DFT results

| Formula | Symmetry | Functional | Result |
|---|---|---|---|
| BaCu2Se3 | P21/m, #11 | r2SCAN | unscreened plasma energy of the conduction electrons 3.71 eV; minimum unscreened plasma energy over polarizations 0.54 eV; lowest plasmon energy 13.32 eV; total solar absorptance of an opaque surface 62 %; visible transmittance T_vis at a film thickness of 10 nm 64 %; spectral width of the hyperbolic regime 0.70 eV |
| AgTcCl4 | P-1, #2 | r2SCAN+rVV10 shifted to the HSE06 gap | static index of refraction (electronic only) 2.28; ε_inf 5.20; index of refraction n for 589 nm light 2.46; long-wavelength refractive-index anisotropy 0.108; birefringence Δn at 589 nm 0.169; photon energy hν at the 1 per micron onset of direct absorption 2.62 eV |
| La6AuIn2 | P-62m, #189 | r2SCAN | stiffness coefficient c11 61.6 GPa; stiffness coefficient c12 28.4 GPa; stiffness coefficient c13 28.0 GPa; stiffness coefficient c33 41.4 GPa; stiffness coefficient c44 20.1 GPa |
| CrW3O12 | P1 | r2SCAN | bulk modulus K 44 GPa |
| SrCa2PN | P4/mmm, #123 | r2SCAN | modulus of elasticity in shear 51.7 GPa; Young modulus 122 GPa; Poisson's ratio 0.18; ρ 3.15 g/cc; inverse volume compressibility 62.8 GPa; universal anisotropic index 0.19 |
| metanatrolite (Na2Al2Si3O10) | C2, #5 | r2SCAN | bulk modulus K 44 GPa |
| Sc6PdGa3 | P21/m, #11 | r2SCAN | ρλ product along the least favorable axis 38.2 ×10⁻¹⁶ Ω m²; current spin polarization -5 % |
| LaPt2Ge3 | I4/mmm | r2SCAN | average partial charge on lanthanum by Bader partitioning 1.63 e; average partial charge on platinum by Bader partitioning -1.07 e; average partial charge on germanium by Bader partitioning 0.17 e |
| ScRuPdZn | Pmmm, #47 | r2SCAN | mean atoms-in-molecules (AIM) basin volume for Sc 9.6 Å3; mean atoms-in-molecules (AIM) basin volume for Ru 19.3 Å3; mean atoms-in-molecules (AIM) basin volume for Pd 18.6 Å3; mean atoms-in-molecules (AIM) basin volume for Zn 12.6 Å3 |
| Co5Al2SiB2 | P4/mbm, #127 | r2SCAN | saturation magnetic polarisation Js 0.18 T; spin polarization at the Fermi level 43 % |
| Ag2HgGeTe2Se2 | C2, #5 | r2SCAN+rVV10 | stiffness coefficient c46 0.4 GPa |
| AgTiWO6 | C2/c, #15 | r2SCAN | 2p orbital population per O atom (occupied states) 4.8; DOS-weighted average of E − E_VBM over occupied O 2p states -3.14 eV |